CuInZrSe3 (space group P21/m); HSE; calculated band gap Eg: 0.7 eV
C₁₁H₁₄BrNO₃ (space group P2₁); HSE; calculated band gap Eg: 5.7 eV
SmB6O8[B(OH)3](OH)5 (space group P-1); HSE (remark: 4f levels left out); calculated band gap Eg: 7.8 eV
C₁₆H₁₂Mn₃N₂O₁₆ (space group P1̄); HSE; calculated band gap Eg: 2.6 eV
C₁₆H₃₀CrO₄P₂ (space group P1̄); HSE; calculated band gap Eg: 4.4 eV
TlAgZrSeS2 (space group P21/m); HSE; calculated band gap Eg: 1.3 eV
Zr-Au-Al compound ZrAuAl (space group F4̄3m); HSE; calculated band gap Eg: 0.9 eV
calcium copper magnesium oxide CaCuMg₆O₈ (space group P4/mmm); r²SCAN+U; calculated band gap Eg: 1.0 eV
chromium vanadium selenide Cr₂VSe₄ (space group C2/m); HSE; calculated band gap Eg: 1.4 eV
Ba2Ru3O9 (space group I23); HSE; calculated band gap Eg: 0.0 eV
Li3Mg2IrO6 (space group C2/m); HSE; calculated band gap Eg: 1.6 eV
Al2TeSe2 (space group I41md); GW (G0W0@r²SCAN); calculated band gap Eg: 4.0 eV
barium indium molybdenum oxide Ba₂InMoO₆ (space group I4/mmm); r²SCAN+U; calculated band gap Eg: 1.2 eV
rubidium cerium yttrium sulfide Rb₃Ce₂YS₆ (space group C2/m); r²SCAN+rVV10; calculated band gap Eg: 0.8 eV
TeSe₂ (space group C2); GW (G0W0@r²SCAN); calculated band gap Eg: 1.2 eV
GaAsO4 (space group Cmcm); HSE; calculated band gap Eg: 4.0 eV